{"compound": "C20H19Br", "space_group": "Pc", "method": "r2SCAN+rVV10 shifted to the HSE06 gap", "long-wavelength index of refraction": 1.85, "high-frequency dielectric constant": 3.41, "real part of the complex refractive index at 589 nm": 1.91, "static electronic birefringence": 0.256, "589 nm birefringence": 0.317, "Abbe value": 16}
{"compound": "Ca2MnO6Zr", "space_group": "P21/c", "method": "r2SCAN+U shifted to the HSE06 gap", "long-wavelength index of refraction": 2.19, "high-frequency dielectric constant": 4.81, "real part of the complex refractive index at 589 nm": 2.28, "static electronic birefringence": 0.012, "589 nm birefringence": 0.016, "Abbe value": 18}
{"compound": "RbTl2Br3", "space_group": "Immm", "method": "r2SCAN shifted to the HSE06 gap with spin–orbit coupling", "long-wavelength index of refraction": 2.02, "high-frequency dielectric constant": 4.07, "real part of the complex refractive index at 589 nm": 2.12, "static electronic birefringence": 0.032, "589 nm birefringence": 0.053, "Abbe value": 13}
{"compound": "CdF9Rb3Zn2", "space_group": "P-3m1", "method": "r2SCAN shifted to the HSE06 gap", "long-wavelength index of refraction": 1.51, "high-frequency dielectric constant": 2.28, "real part of the complex refractive index at 589 nm": 1.52, "static electronic birefringence": 0.000, "589 nm birefringence": 0.000, "Abbe value": 87}
{"compound": "KBeVSe3", "space_group": "Cmcm", "method": "r2SCAN shifted to the HSE06 gap", "long-wavelength index of refraction": 2.68, "high-frequency dielectric constant": 7.18, "real part of the complex refractive index at 589 nm": 2.31, "static electronic birefringence": 0.766, "589 nm birefringence": 0.727, "E_onset (direct absorption, α = 1/μm) [eV]": 1.28}
{"compound": "Mg3MnTe4", "space_group": "P-4m2", "method": "r2SCAN+rVV10 shifted to the HSE06 gap", "long-wavelength index of refraction": 2.28, "high-frequency dielectric constant": 5.19, "real part of the complex refractive index at 589 nm": 2.41, "static electronic birefringence": 0.017, "589 nm birefringence": 0.028, "Abbe value": 13}
{"compound": "Br8KTlV2", "space_group": "R-3", "method": "r2SCAN+U+rVV10 shifted to the HSE06 gap", "long-wavelength index of refraction": 1.86, "high-frequency dielectric constant": 3.48, "real part of the complex refractive index at 589 nm": 1.93, "static electronic birefringence": 0.015, "589 nm birefringence": 0.014, "Abbe value": 16}
{"compound": "La2O5PtSr", "space_group": "P4/mbm", "method": "r2SCAN shifted to the HSE06 gap", "long-wavelength index of refraction": 2.20, "high-frequency dielectric constant": 4.83, "real part of the complex refractive index at 589 nm": 2.26, "static electronic birefringence": 0.024, "589 nm birefringence": 0.029, "Abbe value": 25}
{"compound": "cubic Y2O3", "space_group": "Ia-3", "experiment": "refractive index = 1.859 (at 4000 nm, 295 K), electronic permittivity = 3.7 (from n squared)", "method": "r2SCAN shifted to the HSE06 gap", "long-wavelength index of refraction": 1.89, "high-frequency dielectric constant": 3.56, "real part of the complex refractive index at 589 nm": 1.92, "Abbe value": 44, "E_onset (direct absorption, α = 1/μm) [eV]": 5.70, "calculated E_onset − Eg [eV]": 0.05}
{"compound": "C14H22O8P2S2", "space_group": "P-1", "method": "r2SCAN+rVV10 shifted to the HSE06 gap", "long-wavelength index of refraction": 1.74, "high-frequency dielectric constant": 3.03, "real part of the complex refractive index at 589 nm": 1.79, "static electronic birefringence": 0.249, "589 nm birefringence": 0.295, "Abbe value": 21}
{"compound": "Br6KTbTl2", "space_group": "R3", "method": "r2SCAN+rVV10 shifted to the HSE06 gap", "long-wavelength index of refraction": 1.89, "high-frequency dielectric constant": 3.58, "real part of the complex refractive index at 589 nm": 1.95, "static electronic birefringence": 0.039, "589 nm birefringence": 0.045, "Abbe value": 22}
{"compound": "BaF8Li2Np", "space_group": "C2", "method": "r2SCAN shifted to the HSE06 gap", "long-wavelength index of refraction": 1.51, "high-frequency dielectric constant": 2.29, "real part of the complex refractive index at 589 nm": 1.52, "static electronic birefringence": 0.024, "589 nm birefringence": 0.026, "Abbe value": 75}
{"compound": "RbPb2VCl8", "space_group": "P2/m", "method": "r2SCAN+U+rVV10 shifted to the HSE06 gap", "long-wavelength index of refraction": 1.89, "high-frequency dielectric constant": 3.56, "real part of the complex refractive index at 589 nm": 1.94, "static electronic birefringence": 0.041, "589 nm birefringence": 0.043, "Abbe value": 20}
{"compound": "Cu3Fr3Sb2", "space_group": "R-3m", "method": "r2SCAN+rVV10 shifted to the HSE06 gap", "long-wavelength index of refraction": 2.67, "high-frequency dielectric constant": 7.11, "real part of the complex refractive index at 589 nm": 3.22, "static electronic birefringence": 0.062, "589 nm birefringence": 0.188, "E_onset (direct absorption, α = 1/μm) [eV]": 1.85}
{"compound": "Ba4O10PdTi2", "space_group": "Cmce", "method": "r2SCAN shifted to the HSE06 gap", "long-wavelength index of refraction": 2.14, "high-frequency dielectric constant": 4.57, "real part of the complex refractive index at 589 nm": 2.21, "static electronic birefringence": 0.093, "589 nm birefringence": 0.107, "Abbe value": 21}
{"compound": "AtOY", "space_group": "P4/nmm", "method": "r2SCAN shifted to the HSE06 gap with spin–orbit coupling", "long-wavelength index of refraction": 2.29, "high-frequency dielectric constant": 5.24, "real part of the complex refractive index at 589 nm": 2.41, "static electronic birefringence": 0.169, "589 nm birefringence": 0.215, "Abbe value": 14}
{"compound": "Cl4LiNi", "space_group": "P-1", "method": "r2SCAN+U+rVV10 shifted to the HSE06 gap", "long-wavelength index of refraction": 2.39, "high-frequency dielectric constant": 5.71, "real part of the complex refractive index at 589 nm": 2.33, "static electronic birefringence": 0.691, "589 nm birefringence": 1.351, "E_onset (direct absorption, α = 1/μm) [eV]": 1.58}
{"compound": "CaO8P2Ti", "space_group": "P-3m1", "method": "r2SCAN shifted to the HSE06 gap", "long-wavelength index of refraction": 1.84, "high-frequency dielectric constant": 3.40, "real part of the complex refractive index at 589 nm": 1.90, "static electronic birefringence": 0.026, "589 nm birefringence": 0.023, "Abbe value": 21}
{"compound": "Cl6Na3Tl", "space_group": "C2", "method": "r2SCAN+rVV10 shifted to the HSE06 gap", "long-wavelength index of refraction": 1.74, "high-frequency dielectric constant": 3.03, "real part of the complex refractive index at 589 nm": 1.79, "static electronic birefringence": 0.016, "589 nm birefringence": 0.017, "Abbe value": 21}
{"compound": "K3Pm2BiSe6", "space_group": "C2/m", "method": "r2SCAN+rVV10 shifted to the HSE06 gap", "long-wavelength index of refraction": 2.47, "high-frequency dielectric constant": 6.11, "real part of the complex refractive index at 589 nm": 2.67, "static electronic birefringence": 0.179, "589 nm birefringence": 0.251, "Abbe value": 9.1}
{"compound": "O3ScTi", "space_group": "R-3", "method": "r2SCAN+U shifted to the HSE06 gap", "long-wavelength index of refraction": 2.23, "high-frequency dielectric constant": 4.98, "real part of the complex refractive index at 589 nm": 2.46, "static electronic birefringence": 0.028, "589 nm birefringence": 0.104, "E_onset (direct absorption, α = 1/μm) [eV]": 2.46}
{"compound": "C18H11BrCl2N2O", "space_group": "P-1", "method": "r2SCAN+rVV10 shifted to the HSE06 gap", "long-wavelength index of refraction": 1.88, "high-frequency dielectric constant": 3.54, "real part of the complex refractive index at 589 nm": 1.97, "static electronic birefringence": 0.336, "589 nm birefringence": 0.445, "Abbe value": 11}
{"compound": "N8Sr3Th3U", "space_group": "R-3m", "method": "r2SCAN shifted to the HSE06 gap", "long-wavelength index of refraction": 2.47, "high-frequency dielectric constant": 6.12, "real part of the complex refractive index at 589 nm": 2.67, "static electronic birefringence": 0.241, "589 nm birefringence": 0.329, "E_onset (direct absorption, α = 1/μm) [eV]": 2.65}
{"compound": "CdS2Zn", "space_group": "Cm", "method": "r2SCAN shifted to the HSE06 gap", "long-wavelength index of refraction": 2.30, "high-frequency dielectric constant": 5.27, "real part of the complex refractive index at 589 nm": 2.43, "static electronic birefringence": 0.022, "589 nm birefringence": 0.022, "E_onset (direct absorption, α = 1/μm) [eV]": 2.61}